Simulation summary

HSEsol run on Cs2LiNbS4 (cesium lithium niobium sulfide) [P-1, triclinic] finished: calculated least direct gap = 3.50 eV, density = 3.39 g/cm³, energy above competing phases = 5 meV/atom
r2SCAN+U run on Ba2HfMoO6 (barium hafnium molybdenum oxide) [I4/mmm, tetragonal] finished: calculated least direct gap = 0.83 eV
DFT (r2SCAN) run on Ba3Fe3O7 (barium iron oxide) [C2/c, monoclinic] finished: largest altermagnetic splitting = 0.22 eV, mean altermagnetic splitting = 0.043 eV, lead of the best altermagnetic order over the best other = 33.1 meV per magnetic atom
the Bethe-Salpeter equation (on r2SCAN's bands) run on CsBaBr3 (cesium barium bromide) [R-3, rhombohedral] finished: binding energy of the lowest singlet exciton by the Bethe-Salpeter equation = 0.983 eV, height of the first bright exciton above the lowest singlet = 17 meV, separation of the lowest singlet from the first that isn't dark = 17 meV
r2SCAN+D4 run on CH3NCl5 [P-3, trigonal] finished: formation energy = -0.34 eV/atom
DFT-PBE run on gamma-Ag2WO4 finished: density = 7.22 g/cm³, energy above competing phases = 38 meV/atom, cohesive energy = 4.95 eV/atom; vs measured: Ag2WO4 (high-temperature, Pnn2): density = 7.88 g/cm³
DFT (r2SCAN) run on Ac2MgTiO6 [R-3] finished: volume = 12.7 Å³/atom
DFT (r2SCAN) run on Na2AuIn [Cmcm] finished: formation energy = -0.25 eV/atom
HSEsol run on SrAgP (strontium silver phosphide) [P63/mmc, hexagonal] finished: calculated band gap = 0.30 eV
r2SCAN+U run on La2ZnFeO6 (lanthanum zinc iron oxide) [P21/c, monoclinic] finished: calculated band gap = 0.00 eV
r2SCAN+rVV10 run on CsK2ScV2O8 [P-3m1, trigonal] finished: density = 3.66 g/cm³, cohesive energy = 5.66 eV/atom
r2SCAN+U run on CaVSiO4 [Imma, orthorhombic] finished: largest atomic moment = 2.17 μB, magnetisation = 0.00 T, lead of parallel spins over the best other order = -159 meV per magnetic atom
r2SCAN+rVV10 run on Fe3Co5 intermetallic [P-4m2, tetragonal] finished: volume = 11.2 Å³/atom
r2SCAN+U fit to orders run on Mn3O2F2 [Imma, orthorhombic], transition: Curie finished: Curie-Weiss temperature by the fit to orders = -381 K
r2SCAN+rVV10 run on Na2PtSe2 (sodium platinum selenide) [Immm, orthorhombic] finished: density = 6.02 g/cm³, cohesive energy = 3.68 eV/atom
DFT (r2SCAN) run on KIO4 [I41/a] finished: calculated least direct gap = 3.16 eV